Relaxed structures from a DFT study of these cases:
- H2 adsorbed on a full inhibitor layer of butyl(dimethylamino)dimethylsilane (bound by SiMe2(nBu)(NMe2) → SiC8H20N* + ½ H2; 2.0 per nm²) on bare W(110)
- the reaction C8H20NSi* + H2 → SiMe2(nBu)(NMe2) + H* at a full inhibitor layer of butyl(dimethylamino)dimethylsilane (bound by SiMe2(nBu)(NMe2) → SiC8H20N* + ½ H2; 2.0 per nm²) on bare W(110)

They can include metastable forms and reference structures, such as a clean host or a free molecule. Learned potentials proposed many of the starting structures, and made any amorphous part.

A slab (C24H62N3Si3W84), relaxed in r2SCAN+rVV10 with the first 42 atoms held:
176
Lattice="12.9382 0 0 -5.9863 11.47 0 0 0 30" pbc="T T F"
W 3.862 0.273 6
W 11.586 0.819 6
W 6.373 1.365 6
W 1.159 1.912 6
W 8.883 2.458 6
W 3.669 3.004 6
W -1.545 3.55 6
W 6.179 4.096 6
W 0.965 4.643 6
W 8.69 5.189 6
W 3.476 5.735 6
W -1.738 6.281 6
W 5.986 6.827 6
W 0.772 7.374 6
W 8.497 7.92 6
W 3.283 8.466 6
W -1.931 9.012 6
W 5.793 9.558 6
W 0.579 10.104 6
W -4.635 10.651 6
W 3.09 11.197 6
W 0 0 8.235
W 7.724 0.546 8.235
W 2.51 1.092 8.235
W 10.235 1.639 8.235
W 5.021 2.185 8.235
W -0.193 2.731 8.235
W 7.531 3.277 8.235
W 2.317 3.823 8.235
W 10.042 4.37 8.235
W 4.828 4.916 8.235
W -0.386 5.462 8.235
W 7.338 6.008 8.235
W 2.124 6.554 8.235
W -3.09 7.101 8.235
W 4.635 7.647 8.235
W -0.579 8.193 8.235
W 7.145 8.739 8.235
W 1.931 9.285 8.235
W -3.283 9.832 8.235
W 4.441 10.378 8.235
W -0.772 10.924 8.235
W 3.852 0.268 10.465
W 11.589 0.826 10.487
W 6.372 1.358 10.46
W 1.153 1.903 10.476
W 8.88 2.455 10.464
W 3.675 3.022 10.47
W -1.558 3.543 10.473
W 6.18 4.092 10.462
W 0.968 4.653 10.479
W 8.696 5.194 10.462
W 3.481 5.743 10.489
W -1.716 6.287 10.467
W 5.988 6.816 10.477
W 0.775 7.371 10.477
W 8.493 7.928 10.47
W 3.278 8.456 10.476
W -1.934 9.003 10.478
W 5.798 9.564 10.48
W 0.571 10.083 10.485
W -4.641 10.643 10.467
W 3.097 11.211 10.471
W 7.697 0.54 12.626
W 2.54 1.097 12.599
W 5.026 2.159 12.618
W -0.155 2.742 12.647
W 7.524 3.271 12.578
W 2.342 3.839 12.628
W 10.024 4.394 12.614
W -0.358 5.459 12.608
W 7.318 5.978 12.614
W -3.144 7.093 12.612
W 4.651 7.688 12.646
W 1.922 9.319 12.606
W 4.447 10.419 12.629
W -0.8 10.9 12.631
W 12.905 0.041 12.715
W 10.179 1.651 12.73
W 4.856 4.866 12.743
W 2.184 6.539 12.716
W 7.133 8.748 12.659
W -3.272 9.844 12.656
W -0.593 8.202 12.765
C -3.768 8.595 14.428
H -3.643 7.445 14.538
C 0.008 1.276 14.61
C 3.304 7.214 14.599
H 4.407 7.543 14.648
H -0.075 2.421 14.668
H 8.179 8.694 14.925
H 0.959 1.149 15.136
N 10.123 1.836 15.132
H 9.473 3.846 15.059
N 4.993 4.883 15.14
H 7.092 5.107 15.143
H 2.858 8.069 15.123
H 4.761 10.068 15.052
H 2.068 3.696 15.18
H -0.247 6.063 15.154
N -0.921 8.057 15.157
H 8.622 0.34 15.296
H 8.034 2.008 15.348
H -1.717 3.652 15.333
H -2.001 6.223 15.304
H 6.201 6.63 15.329
H 4.219 2.914 15.354
H 5.981 3.033 15.353
H -1.162 11.214 15.368
H 2.899 0.918 15.483
H 0.531 9.58 15.481
C 10.241 3.243 15.578
C 6.213 5.577 15.614
C -1.051 6.655 15.618
Si -2.385 9.028 15.641
Si 11.529 0.862 15.744
C 8.838 1.342 15.676
C 5.061 3.514 15.701
Si 3.498 5.734 15.722
H 1.097 7.914 15.675
C 0.269 8.593 15.862
C 2.152 4.455 15.97
C 4.99 10.561 16.012
H 1.173 4.926 16.05
C -1.845 10.763 16.102
C 2.96 0.242 16.348
H 6.062 8.705 16.337
H -3.983 11.171 16.36
H 4.042 10.573 16.564
H 10.064 3.33 16.658
H 6.316 5.491 16.704
H -0.951 6.589 16.71
H 7.02 10.11 16.722
H 8.854 1.324 16.777
H 5.071 3.543 16.8
C 6.002 9.702 16.794
H 2.354 3.931 16.91
H 0.098 8.635 16.948
H -1.265 10.64 17.026
H -3.407 7.323 17.189
C -2.982 8.324 17.287
H -0.569 2.541 17.404
C 11.988 1.518 17.454
C 3.832 6.335 17.487
H 4.704 6.994 17.523
C 3.061 1.055 17.635
H 2.303 1.845 17.614
H 2.53 8.049 17.599
H 4.035 1.556 17.668
H -3.773 8.974 17.667
H -0.147 0.899 17.865
H 1.695 6.537 17.866
H -2.199 8.292 18.05
H 8.271 4.992 18.131
H 4.079 5.466 18.114
C 2.629 7.071 18.087
H 11.162 1.493 18.17
H 4.604 9.134 18.302
C 5.615 9.553 18.263
H 6.712 7.706 18.581
H 5.545 10.543 18.726
C 2.866 0.22 18.894
H 8.241 5.046 18.871
H -4.112 11.227 18.898
H -2.385 10.885 18.966
C 6.569 8.678 19.062
H 7.552 9.143 19.154
C 2.711 7.28 19.596
H 1.536 9.1 19.669
H 2.951 0.828 19.795
H 3.66 7.767 19.844
H 0.591 7.628 19.895
H 2.733 6.302 20.09
C 1.547 8.107 20.126
H 6.195 8.498 20.072
H 1.599 8.238 21.208

A slab (C24H62N3Si3W84), relaxed in r2SCAN+rVV10 with the first 42 atoms held:
176
Lattice="12.9382 0 0 -5.9863 11.47 0 0 0 30" pbc="T T F"
W 3.862 0.273 6
W 11.586 0.819 6
W 6.373 1.365 6
W 1.159 1.912 6
W 8.883 2.458 6
W 3.669 3.004 6
W -1.545 3.55 6
W 6.179 4.096 6
W 0.965 4.643 6
W 8.69 5.189 6
W 3.476 5.735 6
W -1.738 6.281 6
W 5.986 6.827 6
W 0.772 7.374 6
W 8.497 7.92 6
W 3.283 8.466 6
W -1.931 9.012 6
W 5.793 9.558 6
W 0.579 10.104 6
W -4.635 10.651 6
W 3.09 11.197 6
W 0 0 8.235
W 7.724 0.546 8.235
W 2.51 1.092 8.235
W 10.235 1.639 8.235
W 5.021 2.185 8.235
W -0.193 2.731 8.235
W 7.531 3.277 8.235
W 2.317 3.823 8.235
W 10.042 4.37 8.235
W 4.828 4.916 8.235
W -0.386 5.462 8.235
W 7.338 6.008 8.235
W 2.124 6.554 8.235
W -3.09 7.101 8.235
W 4.635 7.647 8.235
W -0.579 8.193 8.235
W 7.145 8.739 8.235
W 1.931 9.285 8.235
W -3.283 9.832 8.235
W 4.441 10.378 8.235
W -0.772 10.924 8.235
W 3.852 0.268 10.468
W 11.59 0.825 10.487
W 6.373 1.362 10.46
W 1.153 1.904 10.475
W 8.881 2.456 10.465
W 3.675 3.022 10.472
W -1.559 3.541 10.474
W 6.18 4.092 10.464
W 0.968 4.652 10.476
W 8.697 5.193 10.465
W 3.48 5.743 10.488
W -1.713 6.285 10.463
W 5.985 6.817 10.481
W 0.773 7.372 10.472
W 8.491 7.926 10.467
W 3.278 8.456 10.478
W -1.936 9.001 10.479
W 5.795 9.562 10.478
W 0.573 10.086 10.479
W -4.642 10.64 10.47
W 3.099 11.213 10.47
W 7.702 0.545 12.623
W 2.539 1.099 12.606
W 5.024 2.161 12.625
W -0.152 2.741 12.643
W 7.528 3.268 12.585
W 2.342 3.844 12.628
W 10.03 4.391 12.621
W -0.362 5.47 12.604
W 7.314 5.966 12.614
W -3.131 7.084 12.611
W 1.92 9.323 12.596
W 4.454 10.415 12.627
W -0.802 10.917 12.619
W 12.911 0.035 12.711
W 10.192 1.647 12.739
W 4.854 4.869 12.747
W 2.172 6.542 12.708
W 4.645 7.689 12.658
W 7.141 8.742 12.665
W -3.274 9.842 12.656
W -0.609 8.226 12.761
C -3.848 8.525 14.37
H -3.716 7.364 14.475
C 0.097 1.259 14.608
C 3.244 7.194 14.607
H 0.018 2.404 14.667
H 4.328 7.571 14.676
H 8.069 8.603 14.833
H 4.881 10.044 15.049
H 1.061 1.125 15.125
N 10.186 1.817 15.136
H 2.149 3.586 15.123
H 9.518 3.823 15.081
H 2.745 8.01 15.145
N 4.955 4.865 15.152
H 7.05 5.118 15.196
N -0.906 8.349 15.197
H 8.7 0.307 15.315
H 4.218 2.874 15.335
H -1.67 3.644 15.341
H 8.099 1.969 15.376
H 5.975 3.037 15.405
H -1.325 6.275 15.387
H 6.134 6.627 15.37
H 0.387 6.718 15.393
H 1.102 8.963 15.403
H -0.049 10.288 15.449
C 10.294 3.224 15.591
Si 11.607 0.851 15.743
C 8.911 1.309 15.695
C 5.03 3.496 15.714
H 1.091 4.833 15.75
C 6.157 5.574 15.652
Si 3.435 5.694 15.7
Si -2.582 8.924 15.701
H -1.958 11.334 15.72
C -0.602 7.008 15.752
C 0.116 9.26 15.769
C 2.086 4.403 15.858
C 5.079 10.545 16.012
H -3.594 11.048 16.213
H 6.156 8.699 16.381
C -2.568 10.684 16.359
H 4.119 10.55 16.541
H 10.123 3.301 16.672
H 6.242 5.483 16.744
H 8.941 1.291 16.795
H 4.992 3.523 16.813
H 2.157 3.942 16.848
H -0.6 7.018 16.85
C 6.08 9.702 16.823
H 7.097 10.117 16.771
H -3.219 6.794 16.854
H 0.123 9.2 16.867
C -3.108 7.841 17.149
H 2.492 1.736 17.212
H -0.484 2.53 17.4
C 12.049 1.517 17.452
C 3.699 6.284 17.481
H 4.541 6.983 17.541
H 2.249 7.884 17.476
H -4.09 8.192 17.48
H 4.914 1.179 17.619
C -2.157 10.81 17.834
H -0.11 0.885 17.886
H 1.563 6.323 17.863
C 2.44 6.959 18.036
H -2.439 7.883 18.012
H -1.272 10.2 18.037
H 11.207 1.519 18.15
H 3.963 5.427 18.116
C 2.904 1.675 18.221
C 4.127 0.774 18.267
H 4.654 9.134 18.308
C 5.66 9.569 18.284
H 3.142 2.691 18.546
H -2.949 10.399 18.472
H 6.715 7.718 18.693
H 5.566 10.564 18.729
H 2.117 1.295 18.878
C 6.607 8.72 19.118
H 7.602 9.169 19.162
H 4.536 0.764 19.283
C 2.502 7.29 19.523
H 1.143 8.979 19.47
H 3.393 7.894 19.725
H 0.356 7.436 19.806
C 1.256 8.028 19.998
H 2.628 6.362 20.092
H 6.25 8.611 20.144
H 0.613 0.094 20.739
H -0.088 0.208 20.956
H 1.29 8.243 21.067

A slab (C24H60N3Si3W84), relaxed in r2SCAN+rVV10 with the first 42 atoms held:
174
Lattice="12.9382 0 0 -5.9863 11.47 0 0 0 30" pbc="T T F"
W 3.862 0.273 6
W 11.586 0.819 6
W 6.373 1.365 6
W 1.159 1.912 6
W 8.883 2.458 6
W 3.669 3.004 6
W -1.545 3.55 6
W 6.179 4.096 6
W 0.965 4.643 6
W 8.69 5.189 6
W 3.476 5.735 6
W -1.738 6.281 6
W 5.986 6.827 6
W 0.772 7.374 6
W 8.497 7.92 6
W 3.283 8.466 6
W -1.931 9.012 6
W 5.793 9.558 6
W 0.579 10.104 6
W -4.635 10.651 6
W 3.09 11.197 6
W 0 0 8.235
W 7.724 0.546 8.235
W 2.51 1.092 8.235
W 10.235 1.639 8.235
W 5.021 2.185 8.235
W -0.193 2.731 8.235
W 7.531 3.277 8.235
W 2.317 3.823 8.235
W 10.042 4.37 8.235
W 4.828 4.916 8.235
W -0.386 5.462 8.235
W 7.338 6.008 8.235
W 2.124 6.554 8.235
W -3.09 7.101 8.235
W 4.635 7.647 8.235
W -0.579 8.193 8.235
W 7.145 8.739 8.235
W 1.931 9.285 8.235
W -3.283 9.832 8.235
W 4.441 10.378 8.235
W -0.772 10.924 8.235
W 3.852 0.268 10.465
W 11.588 0.826 10.487
W 6.372 1.358 10.46
W 1.152 1.903 10.475
W 8.88 2.456 10.464
W 3.675 3.022 10.47
W -1.559 3.543 10.473
W 6.179 4.092 10.462
W 0.968 4.653 10.479
W 8.696 5.194 10.463
W 3.481 5.743 10.489
W -1.717 6.287 10.467
W 5.988 6.816 10.477
W 0.775 7.371 10.478
W 8.494 7.928 10.47
W 3.278 8.455 10.476
W -1.934 9.003 10.479
W 5.798 9.563 10.48
W 0.572 10.083 10.485
W -4.641 10.643 10.466
W 3.097 11.21 10.471
W 7.698 0.54 12.627
W 2.539 1.098 12.599
W 5.026 2.158 12.619
W -0.155 2.741 12.647
W 7.524 3.27 12.578
W 2.341 3.838 12.627
W 10.024 4.395 12.615
W -0.358 5.46 12.608
W 7.317 5.978 12.615
W -3.144 7.094 12.613
W 4.652 7.688 12.647
W 1.922 9.319 12.605
W 4.446 10.418 12.629
W -0.799 10.9 12.63
W 12.905 0.042 12.714
W 10.179 1.65 12.729
W 4.855 4.865 12.743
W 2.186 6.539 12.718
W 7.131 8.748 12.658
W -3.272 9.844 12.657
W -0.592 8.201 12.765
C -3.762 8.595 14.433
H -3.641 7.445 14.54
C 0.006 1.277 14.61
C 3.308 7.209 14.603
H 4.411 7.541 14.647
H -0.077 2.423 14.666
H 8.184 8.696 14.928
H 9.475 3.847 15.044
H 0.957 1.152 15.136
N 10.119 1.835 15.13
N 4.995 4.876 15.146
H 7.095 5.084 15.134
H 2.862 8.064 15.125
H 4.78 10.067 15.053
H 2.021 3.735 15.199
H -0.215 6.077 15.167
N -0.912 8.062 15.162
H 8.622 0.336 15.293
H 8.031 2.003 15.346
H 5.966 3.015 15.339
H -1.719 3.649 15.337
H -1.971 6.217 15.306
H 6.217 6.613 15.341
H 4.202 2.915 15.357
H -1.169 11.211 15.385
H 2.889 0.909 15.487
H 0.524 9.601 15.482
C 10.236 3.243 15.574
C 6.224 5.557 15.617
C -1.029 6.66 15.625
Si -2.382 9.021 15.65
Si 11.528 0.866 15.747
C 8.835 1.338 15.674
C 5.054 3.503 15.698
Si 3.507 5.737 15.734
H 1.108 7.941 15.676
C 0.273 8.611 15.864
C 2.16 4.467 16.006
C 4.997 10.562 16.015
C -1.854 10.759 16.115
H 1.196 4.954 16.155
C 2.944 0.231 16.351
H 6.073 8.711 16.355
H -3.996 11.155 16.351
H 4.046 10.565 16.56
H 10.047 3.336 16.651
H 6.338 5.46 16.705
H -0.934 6.597 16.718
H 7.028 10.121 16.729
H 8.851 1.319 16.774
H 5.074 3.526 16.798
C 6.011 9.711 16.803
H 2.399 3.914 16.921
H 0.106 8.652 16.95
H -1.279 10.64 17.044
H -3.394 7.303 17.19
C -2.977 8.308 17.292
H -0.568 2.554 17.393
C 11.979 1.535 17.453
C 3.847 6.349 17.495
H 4.727 6.998 17.529
C 3.025 1.042 17.641
H 2.262 1.827 17.614
H 2.553 8.071 17.587
H 3.995 1.55 17.687
H -3.774 8.95 17.672
H -0.166 0.914 17.879
H 1.714 6.566 17.877
H 4.081 5.482 18.128
C 2.65 7.1 18.088
H -2.196 8.28 18.058
H 11.146 1.53 18.162
H 4.61 9.156 18.313
C 5.622 9.573 18.273
H 6.709 7.724 18.612
H 5.552 10.566 18.729
C 2.82 0.2 18.894
H -4.154 11.2 18.883
H -2.425 10.871 18.973
C 6.571 8.702 19.082
H 7.557 9.162 19.17
C 2.735 7.329 19.594
H 1.57 9.155 19.648
H 2.888 0.805 19.8
H 3.685 7.816 19.834
H 0.616 7.691 19.886
H 2.755 6.358 20.101
C 1.574 8.166 20.115
H 6.196 8.535 20.094
H 1.625 8.307 21.195

A molecule (C8H21NSi), relaxed in r2SCAN+rVV10:
31
C8H21NSi
Si -0.069 -0.539 0.959
C 0.361 -1.111 2.691
H 1.441 -1.171 2.841
H -0.03 -0.416 3.44
H -0.057 -2.098 2.897
C -1.925 -0.658 0.752
H -2.284 -0.31 -0.218
H -2.269 -1.686 0.892
C -1.555 2.599 -1.044
C -0.403 1.731 -1.534
C 0.815 1.748 -0.612
C 0.557 1.237 0.811
H -1.228 3.632 -0.899
H -1.953 2.243 -0.092
H -2.379 2.607 -1.76
H -0.094 2.071 -2.527
H -0.746 0.698 -1.664
H 1.207 2.772 -0.571
H 1.602 1.139 -1.068
H 1.49 1.3 1.383
H -0.139 1.899 1.34
C 2.131 -1.665 -0.256
N 0.69 -1.553 -0.214
C 0.046 -2.198 -1.333
H 2.458 -2.711 -0.184
H 2.587 -1.119 0.572
H 2.545 -1.255 -1.19
H 0.359 -1.76 -2.294
H -1.037 -2.109 -1.262
H 0.291 -3.269 -1.37
H -2.409 -0.047 1.518

A slab (C16H41N2Si2W84), relaxed in r2SCAN+rVV10 with the first 42 atoms held:
145
Lattice="12.9382 0 0 -5.9863 11.47 0 0 0 30" pbc="T T F"
W 3.862 0.273 6
W 11.586 0.819 6
W 6.373 1.366 6
W 1.159 1.912 6
W 8.883 2.458 6
W 3.669 3.004 6
W -1.545 3.55 6
W 6.18 4.096 6
W 0.966 4.643 6
W 8.69 5.189 6
W 3.476 5.735 6
W -1.738 6.281 6
W 5.986 6.827 6
W 0.772 7.374 6
W 8.497 7.92 6
W 3.283 8.466 6
W -1.931 9.012 6
W 5.793 9.558 6
W 0.579 10.104 6
W -4.635 10.651 6
W 3.09 11.197 6
W 0 0 8.235
W 7.724 0.546 8.235
W 2.51 1.092 8.235
W 10.235 1.639 8.235
W 5.021 2.185 8.235
W -0.193 2.731 8.235
W 7.531 3.277 8.235
W 2.317 3.823 8.235
W 10.042 4.37 8.235
W 4.828 4.916 8.235
W -0.386 5.462 8.235
W 7.338 6.008 8.235
W 2.124 6.554 8.235
W -3.09 7.1 8.235
W 4.635 7.647 8.235
W -0.579 8.193 8.235
W 7.145 8.739 8.235
W 1.931 9.285 8.235
W -3.283 9.832 8.235
W 4.442 10.378 8.235
W -0.772 10.924 8.235
W 3.864 0.276 10.476
W 11.591 0.829 10.479
W 6.374 1.365 10.475
W 1.159 1.907 10.465
W 8.879 2.453 10.473
W 3.679 3.014 10.481
W -1.572 3.546 10.465
W 6.18 4.09 10.472
W 0.961 4.652 10.456
W 8.688 5.188 10.482
W 3.483 5.742 10.474
W -1.736 6.287 10.47
W 5.992 6.802 10.469
W 0.774 7.385 10.473
W 8.5 7.924 10.471
W 3.28 8.464 10.466
W -1.93 9.013 10.481
W 5.804 9.562 10.462
W 0.583 10.107 10.478
W -4.626 10.66 10.475
W 3.096 11.21 10.483
W 7.737 0.532 12.632
W 5.01 2.188 12.63
W -0.149 2.773 12.601
W 7.531 3.272 12.626
W 2.339 3.883 12.6
W 10.033 4.358 12.612
W -0.385 5.481 12.619
W 7.332 5.981 12.623
W 4.638 7.698 12.607
W -0.59 8.198 12.642
W 7.156 8.77 12.637
W -3.264 9.85 12.638
W 4.487 10.421 12.608
W -0.773 10.919 12.643
W 0 0.01 12.673
W 2.513 1.118 12.668
W 2.126 6.548 12.66
W -3.075 7.114 12.661
W 1.95 9.298 12.665
W 10.25 1.612 12.792
W 4.807 4.919 12.788
H 8.15 7.32 13.708
C 0.502 1.356 14.409
C 3.053 7.582 14.403
H 0.351 2.507 14.503
H 4.145 7.958 14.532
H 1.518 1.294 14.876
H 2.525 8.441 14.883
N 10.516 1.604 15.189
N 4.647 5.121 15.175
H 9.356 3.362 15.329
H 6.754 5.096 15.333
H 3.624 3.269 15.442
H -1.835 3.648 15.351
H 1.537 4.314 15.402
H 6.039 6.712 15.368
H 8.475 1.165 15.532
H 5.705 9.984 15.453
H 3.534 11.212 15.483
H 5.382 3.179 15.552
H 7.328 8.243 15.643
Si 12.152 0.939 15.721
C 10.313 2.985 15.707
C 5.912 5.688 15.71
Si 3.217 6.177 15.66
C 9.456 0.774 15.825
C 4.508 3.784 15.812
H -4.691 10.505 15.752
H -3.163 8.533 16.003
C 1.728 5.135 16.094
H 0.839 5.773 16.067
C 6.129 10.613 16.244
C 7.568 10.151 16.54
C 7.698 8.636 16.598
H 10.289 2.997 16.803
H 5.923 5.663 16.806
H 9.195 7.073 16.8
C -3.81 8.164 16.806
H 9.539 0.812 16.921
H 4.458 3.879 16.906
H 2.153 8.589 17.034
H -0.16 2.964 17.079
H 1.841 4.737 17.108
H 4.549 7.711 17.082
H 5.5 10.489 17.134
C -0.282 1.895 17.261
C 3.682 7.064 17.264
H 7.038 8.235 17.378
H -5.017 10.592 17.479
H 0.683 1.508 17.598
C 2.532 7.916 17.813
H -3.405 8.523 17.756
H 3.997 6.341 18.029
H 11.948 1.766 18.084
H 1.687 7.276 18.089
H 3.788 9.388 18.743
H 1.448 10.315 18.746
C 2.933 8.76 19.019
C 1.793 9.633 19.527
H 3.287 8.1 19.819
H 0.938 9.023 19.829
H 2.096 10.232 20.387

A slab (C24H60N3Si3W84), relaxed in r2SCAN+rVV10 with the first 42 atoms held:
174
Lattice="12.9382 0 0 -5.9863 11.47 0 0 0 30" pbc="T T F"
W 3.862 0.273 6
W 11.586 0.819 6
W 6.373 1.365 6
W 1.159 1.912 6
W 8.883 2.458 6
W 3.669 3.004 6
W -1.545 3.55 6
W 6.179 4.096 6
W 0.965 4.643 6
W 8.69 5.189 6
W 3.476 5.735 6
W -1.738 6.281 6
W 5.986 6.827 6
W 0.772 7.374 6
W 8.497 7.92 6
W 3.283 8.466 6
W -1.931 9.012 6
W 5.793 9.558 6
W 0.579 10.104 6
W -4.635 10.651 6
W 3.09 11.197 6
W 0 0 8.235
W 7.724 0.546 8.235
W 2.51 1.092 8.235
W 10.235 1.639 8.235
W 5.021 2.185 8.235
W -0.193 2.731 8.235
W 7.531 3.277 8.235
W 2.317 3.823 8.235
W 10.042 4.37 8.235
W 4.828 4.916 8.235
W -0.386 5.462 8.235
W 7.338 6.008 8.235
W 2.124 6.554 8.235
W -3.09 7.101 8.235
W 4.635 7.647 8.235
W -0.579 8.193 8.235
W 7.145 8.739 8.235
W 1.931 9.285 8.235
W -3.283 9.832 8.235
W 4.441 10.378 8.235
W -0.772 10.924 8.235
W 3.85 0.266 10.468
W 11.589 0.825 10.487
W 6.371 1.361 10.459
W 1.151 1.903 10.476
W 8.881 2.458 10.462
W 3.674 3.02 10.471
W -1.558 3.543 10.474
W 6.18 4.092 10.462
W 0.969 4.651 10.48
W 8.699 5.195 10.463
W 3.48 5.741 10.488
W -1.713 6.286 10.467
W 5.986 6.817 10.478
W 0.773 7.371 10.472
W 8.493 7.928 10.47
W 3.279 8.456 10.478
W -1.936 9.002 10.48
W 5.797 9.562 10.484
W 0.572 10.085 10.478
W -4.64 10.641 10.47
W 3.099 11.212 10.469
W 7.697 0.544 12.622
W 2.537 1.093 12.602
W 5.023 2.155 12.624
W -0.159 2.739 12.647
W 7.527 3.272 12.574
W 2.343 3.834 12.634
W 10.029 4.397 12.62
W -0.358 5.464 12.608
W 7.319 5.977 12.614
W -3.133 7.092 12.618
W 1.921 9.322 12.593
W 4.445 10.415 12.635
W -0.801 10.911 12.619
W 12.906 0.039 12.715
W 10.18 1.653 12.726
W 4.861 4.866 12.733
W 2.183 6.54 12.71
W 4.645 7.685 12.657
W 7.131 8.743 12.658
W -3.274 9.837 12.67
W -0.594 8.217 12.757
C -3.765 8.542 14.436
H -3.674 7.379 14.51
C 0.017 1.264 14.622
C 3.281 7.143 14.62
H -0.084 2.407 14.677
H 4.374 7.498 14.67
H 8.167 8.639 14.908
H 2.244 3.524 15.044
H 4.669 10.051 14.989
H 0.974 1.148 15.146
N 10.12 1.83 15.113
H 9.503 3.852 15.052
N 5.012 4.848 15.135
H 7.102 5.137 15.114
H 2.817 7.967 15.174
N -0.827 8.22 15.171
H 8.597 0.353 15.253
H 8.036 2.03 15.323
H 4.34 2.834 15.252
H -1.371 6.17 15.309
H 0.367 6.506 15.288
H 6.088 3.051 15.358
H -1.696 3.627 15.352
H 6.169 6.626 15.364
H 1.21 8.668 15.426
H 0.17 10.086 15.432
C 8.827 1.347 15.647
C 10.253 3.23 15.577
C 6.216 5.565 15.614
H -1.863 11.272 15.588
Si 11.509 0.827 15.723
C 5.126 3.471 15.665
Si 3.481 5.642 15.708
C -0.596 6.846 15.678
Si -2.448 8.87 15.736
C 2.176 4.306 15.821
H 1.164 4.705 15.765
C 0.249 9.052 15.765
C 4.921 10.533 15.952
H 5.916 8.634 16.25
H -4.296 11.113 16.309
C -2.207 10.606 16.39
H 2.939 1.737 16.511
H 3.972 10.572 16.501
H 8.837 1.314 16.747
H 10.057 3.309 16.654
H 6.345 5.445 16.698
C 5.894 9.623 16.723
H 6.925 9.991 16.661
H 5.07 3.461 16.763
H 2.288 3.792 16.78
H -0.575 6.822 16.775
H 0.222 9.004 16.864
H -3.105 6.783 16.969
C -3.469 11.188 17.023
H -1.41 10.567 17.139
C -2.979 7.838 17.221
C 2.692 1.181 17.418
H 4.659 6.914 17.427
C 11.889 1.436 17.469
H -0.619 2.441 17.467
C 3.814 6.22 17.484
H 2.236 7.708 17.599
H -3.952 8.207 17.556
H 1.738 1.581 17.774
H -0.317 0.77 17.932
H 1.049 5.535 17.867
H -3.761 10.599 17.902
H 4.756 1.145 18.113
H 11.006 1.443 18.115
H 4.167 5.372 18.088
H -2.292 7.906 18.07
C 2.669 6.92 18.23
H 4.497 9.032 18.231
C 5.501 9.466 18.19
C 3.763 1.419 18.474
H 6.613 7.629 18.517
C 1.551 6.003 18.717
H 5.418 10.453 18.655
H 3.799 2.472 18.765
H 0.096 7.584 19.006
C 6.473 8.608 18.985
H 7.455 9.085 19.047
H 3.078 7.438 19.107
H 1.987 5.183 19.299
H 3.562 0.835 19.377
C 0.529 6.749 19.564
H -0.291 6.099 19.878
H 6.122 8.442 20.005
H 0.991 7.164 20.463
